[Boltzmann equation in PET-MAD, on a structure that the potential relaxed and DFT didn't] LiCaGaF6 (P-31c), temperature: 300: Tr(κL)/3 at 300 K (BTE, ML interatomic potential) = 4.14 W/(m K), BTE-calculated κ_latt in the direction of easiest heat flow at 300 K (ML interatomic potential) = 4.33 W/(m K), lattice thermal conductivity along the least conductive direction at 300 K (BTE, machine-learned potential) = 3.78 W/(m K), ratio of largest to smallest principal lattice thermal conductivity at 300 K from the phonon Boltzmann equation with a machine-learnt potential = 1.15, mean phonon thermal conductivity κph at 300 K for isotopically pure material (Boltzmann transport, machine-learned force field) = 4.15 W/(m K), mean frequency-normalised phonon linewidth at 300 K from MLIP-based Boltzmann transport = 3.8 %
[Boltzmann equation in PET-MAD (on a structure that the potential relaxed and DFT didn't)] rutile ZnF₂ (P4₂/mnm, No. 136), temperature: 300: Tr(κL)/3 at 300 K (BTE, ML interatomic potential) = 7.20 W/(m K), BTE-calculated κ_latt in the direction of easiest heat flow at 300 K (ML interatomic potential) = 8.70 W/(m K), lattice thermal conductivity along the least conductive direction at 300 K (BTE, machine-learned potential) = 6.50 W/(m K), ratio of largest to smallest principal lattice thermal conductivity at 300 K from the phonon Boltzmann equation with a machine-learnt potential = 1.34, mean phonon thermal conductivity κph at 300 K for isotopically pure material (Boltzmann transport, machine-learned force field) = 7.30 W/(m K), mean frequency-normalised phonon linewidth at 300 K from MLIP-based Boltzmann transport = 3.5 %
[Boltzmann equation in PET-MAD, on a structure that the potential relaxed and DFT didn't] strontium palladium rhodium oxide SrPdRh₂O₆ (C2/m, No. 12), temperature: 300: Tr(κL)/3 at 300 K (BTE, ML interatomic potential) = 18.01 W/(m K), BTE-calculated κ_latt in the direction of easiest heat flow at 300 K (ML interatomic potential) = 25.90 W/(m K), lattice thermal conductivity along the least conductive direction at 300 K (BTE, machine-learned potential) = 4.57 W/(m K), ratio of largest to smallest principal lattice thermal conductivity at 300 K from the phonon Boltzmann equation with a machine-learnt potential = 5.66, mean phonon thermal conductivity κph at 300 K for isotopically pure material (Boltzmann transport, machine-learned force field) = 18.34 W/(m K), mean frequency-normalised phonon linewidth at 300 K from MLIP-based Boltzmann transport = 0.6 %
[Boltzmann equation in PET-MAD (on a structure that the potential relaxed and DFT didn't)] chalcopyrite CdSiAs2 (I-42d), temperature: 300, grain: 50: Tr(κL)/3 at 300 K (BTE, ML interatomic potential) = 8.50 W/(m K), BTE-calculated κ_latt in the direction of easiest heat flow at 300 K (ML interatomic potential) = 8.80 W/(m K), lattice thermal conductivity along the least conductive direction at 300 K (BTE, machine-learned potential) = 8.10 W/(m K), ratio of largest to smallest principal lattice thermal conductivity at 300 K from the phonon Boltzmann equation with a machine-learnt potential = 1.08, mean phonon thermal conductivity κph at 300 K for isotopically pure material (Boltzmann transport, machine-learned force field) = 8.70 W/(m K), mean frequency-normalised phonon linewidth at 300 K from MLIP-based Boltzmann transport = 0.9 %
[Boltzmann equation in PET-MAD, on a structure that the potential relaxed and DFT didn't] BiAsS₃ (P2₁2₁2₁, No. 19), temperature: 300: Tr(κL)/3 at 300 K (BTE, ML interatomic potential) = 0.76 W/(m K), BTE-calculated κ_latt in the direction of easiest heat flow at 300 K (ML interatomic potential) = 0.89 W/(m K), lattice thermal conductivity along the least conductive direction at 300 K (BTE, machine-learned potential) = 0.65 W/(m K), ratio of largest to smallest principal lattice thermal conductivity at 300 K from the phonon Boltzmann equation with a machine-learnt potential = 1.38, mean phonon thermal conductivity κph at 300 K for isotopically pure material (Boltzmann transport, machine-learned force field) = 0.76 W/(m K), mean frequency-normalised phonon linewidth at 300 K from MLIP-based Boltzmann transport = 4.2 %
[Boltzmann equation in PET-MAD, on a structure that the potential relaxed and DFT didn't] 2H-CoCuO₂, temperature: 300: Tr(κL)/3 at 300 K (BTE, ML interatomic potential) = 104.03 W/(m K), BTE-calculated κ_latt in the direction of easiest heat flow at 300 K (ML interatomic potential) = 107.44 W/(m K), lattice thermal conductivity along the least conductive direction at 300 K (BTE, machine-learned potential) = 97.19 W/(m K), ratio of largest to smallest principal lattice thermal conductivity at 300 K from the phonon Boltzmann equation with a machine-learnt potential = 1.11, mean phonon thermal conductivity κph at 300 K for isotopically pure material (Boltzmann transport, machine-learned force field) = 107.58 W/(m K), mean frequency-normalised phonon linewidth at 300 K from MLIP-based Boltzmann transport = 1.2 %
[Boltzmann equation in PET-MAD, on a structure that the potential relaxed and DFT didn't] BiAsO3 (P41), temperature: 300: Tr(κL)/3 at 300 K (BTE, ML interatomic potential) = 1.32 W/(m K), BTE-calculated κ_latt in the direction of easiest heat flow at 300 K (ML interatomic potential) = 1.33 W/(m K), lattice thermal conductivity along the least conductive direction at 300 K (BTE, machine-learned potential) = 1.32 W/(m K), ratio of largest to smallest principal lattice thermal conductivity at 300 K from the phonon Boltzmann equation with a machine-learnt potential = 1.00, mean phonon thermal conductivity κph at 300 K for isotopically pure material (Boltzmann transport, machine-learned force field) = 1.32 W/(m K), mean frequency-normalised phonon linewidth at 300 K from MLIP-based Boltzmann transport = 4.7 %
[Boltzmann equation in PET-MAD, on a structure that the potential relaxed and DFT didn't] strontium rhodium oxide SrRh₂O₄ (P2₁/m, No. 11), temperature: 300: Tr(κL)/3 at 300 K (BTE, ML interatomic potential) = 19.95 W/(m K), BTE-calculated κ_latt in the direction of easiest heat flow at 300 K (ML interatomic potential) = 25.90 W/(m K), lattice thermal conductivity along the least conductive direction at 300 K (BTE, machine-learned potential) = 10.1 W/(m K), ratio of largest to smallest principal lattice thermal conductivity at 300 K from the phonon Boltzmann equation with a machine-learnt potential = 2.56, mean phonon thermal conductivity κph at 300 K for isotopically pure material (Boltzmann transport, machine-learned force field) = 20.05 W/(m K), mean frequency-normalised phonon linewidth at 300 K from MLIP-based Boltzmann transport = 0.6 %